Simulation summary

When Ca1 Ga2 Mg6 [No. 123] is calculated with r²SCAN, the elastic tensor component C11 is 68.9 GPa, the elastic tensor component C12 is 25.4 GPa, the elastic tensor component C13 is 33.7 GPa, the elastic tensor component C33 is 66.4 GPa, the elastic tensor component C44 is 32.6 GPa and the elastic tensor component C66 is 33.1 GPa. We ran r²SCAN+rVV10 on Pd2 Te3 [No. 167] and found that its elastic tensor component C11 is 128 GPa, its elastic tensor component C12 is 74.8 GPa, its elastic tensor component C13 is 78.9 GPa, its elastic tensor component C33 is 78.5 GPa, its elastic tensor component C44 is 19.4 GPa and its elastic tensor component C14 is 1.2 GPa.